At the DFT-r2SCAN level, a N_i center in cubic diamond (C) (net charge +1 e) shows a minimum nitrogen–carbon separation r_min of 1.26 Å, a N–C stretching force constant for the nearest C atom of 67.1 eV/Å², a d(N–C) for the 2nd–3rd nearest C atoms of 1.40 Å and a radial force constant kr between N and each of the 2nd to 3rd closest neighbouring C atoms of 26.6 eV/Å².